Simulation summary

Compound; Symmetry; Method; Result
monoclinic Bi6 Ca1 Sc5; C2/m; r²SCAN+rVV10; "nearest-neighbour Sc–Bi distance 2.94 Å; nearest-neighbour Ca–Bi distance 3.11 Å"
SrInAl; Ima2; DFT (r2SCAN); ΔHf -0.44 eV per atom